Computed values

Q: What does r2SCAN give for delafossite CuYO$_{2}$ [R$\bar{3}$m]?
A: The B$_{0}$ is 128 GPa.

Task: estimate the r2SCAN result for orthorhombic Al$_{6}$Ba$_{5}$O$_{14}$ [Cmc2$_{1}$].
Answer: largest eigenvalue of κ$_{lat}$ (r2SCAN, phonon BTE, T = 300 K) 3.50 W m-1 K-1

Q: What does r²SCAN+rVV10 give for monoclinic Sn$_{5}$O$_{6}$ [P2$_{1}$/c]?
A: The κ$_{L}$ along a at room temperature (BTE, r2SCAN) is 1.50 W m-1 K-1, the lattice contribution to the thermal conductivity along b at room temperature (Boltzmann transport, r2SCAN meta-GGA) is 4.84 W m-1 K-1, the c-axis κ$_{lat}$ at room temperature from first-principles Boltzmann transport (r²SCAN) is 6.38 W m-1 K-1, the r2SCAN BTE mean free path Λ$_{50}$ at 50% thermal conductivity accumulation at room temperature is 43.9 nm, the r2SCAN-BTE orientationally averaged lattice thermal conductivity at room temperature in the isotopically pure limit is 4.30 W m-1 K-1 and the r2SCAN BTE 4ph share of heat-carrying phonon scattering at room temperature is 8.8 %.

Task: estimate the r2SCAN result for rhombohedral GaCdAsS [R3m].
Answer: modulus of elasticity in shear 31 GPa and E-modulus 80 GPa